Calculated properties

The band of the O-H stretch of hydrogen-bonded OH bonded to Hf and Si (one mode per cell) at the reacting site before the step O-HfCl3* + MeOH → O-HfCl2(OMe)* + HCl (earlier: HfCl4 binds at O-H and loses Cl as HCl) on Q³ α-cristobalite SiO$_{2}$(101) surface (4.9 SiOH nm⁻²) (cell covering 1.6 square nanometres) was studied in r²SCAN+rVV10 (remark: such values missed their lab check in r2SCAN+rVV10), where its harmonic wavenumber equals 3537 cm-1 and its harmonic wavenumber with D in place of H equals 2576 cm-1.

Within DFT (PBEsol), the band of the wag of SH2 bonded to Zn (the lower in wavenumber of 2 such; 2 modes per cell) at the reacting site before the step S-H* + SiMe3(NMe2) → S-SiMe3* + HNMe2 on zinc-blende ZnS(110) with 1 ML of H$_{2}$S (one per surface Zn), one-third dissociated into SH and H (cell covering 1.2 square nanometres) is found to have a harmonic wavenumber (intensity-weighted mean) of 552 cm-1.

The band of the C-H stretch of CH3 bonded to N (the lower in wavenumber of 2 such; one mode per cell) at the reacting site after the step HfCp(NMe2)3 → Hf(C5H5)(NMe2)2* + NMe2* on bare Si(100), with buckled dimers (p(2×2)) (1.2 nm² cell) was studied in r²SCAN+rVV10 (remark: the product may have lower forms), where its harmonic wavenumber equals 2910 cm-1, its anharmonic wavenumber (Morse estimate) equals 2770 cm-1 and its harmonic wavenumber with D in place of H equals 2096 cm-1.

Within DFT (PBEsol), a substitutional Al atom adjacent to a substitutional N atom in diamond-cubic Ge [Fd$\bar{3}$m] (at the measured lattice, charge 0, C3v symmetry, local vibrational mode: the highest of 4, shared by the defect's N and Al) is found to have a harmonic wavenumber (64-site cell, one k-point) of 504 cm-1.